crystal	symmetry	system	functional	remark	result
NiBr₂	P4₂/mnm	-	rev-vdW-DF2	doubtful	min. optical phonon freq. at Γ (imag. as negative) 37.03 cm-1
CdZnS2	P-4m2	-	PET-OMat-S (machine-learned potential)	-	min. optical phonon freq. at Γ (imag. as negative) 69.32 cm-1
Ga₃AlP₄	Pmm2	-	GGA-PBEsol	-	min. optical phonon freq. at Γ (imag. as negative) 90.14 cm-1; one-third of the trace of the high-frequency dielectric tensor 10.03; n_∞ (orientational average) 3.168
CdBe₃SSe₃	R3m	-	GGA-PBEsol	-	min. optical phonon freq. at Γ (imag. as negative) 82.33 cm-1; one-third of the trace of the high-frequency dielectric tensor 6.347; n_∞ (orientational average) 2.519; optical anisotropy Δn (n_e − n_o) -0.009
Li2MnN2	P-3m1	-0.75% uniaxial strain along [1-100]	GGA-PBEsol	-	min. optical phonon freq. at Γ (imag. as negative) 313.7 cm-1
Ni2InSb	Immm	at 6 GPa	GGA-PBE	-	min. optical phonon freq. at Γ (imag. as negative) 89.18 cm-1
CdZnSSe	P3m1	uniaxial [0001] strain of -0.8%	GGA-PBEsol	-	min. optical phonon freq. at Γ (imag. as negative) 42.53 cm-1
LaScCO	R3m	-	MACE-MPA-0 (machine-learned potential)	-	min. optical phonon freq. at Γ (imag. as negative) 127.8 cm-1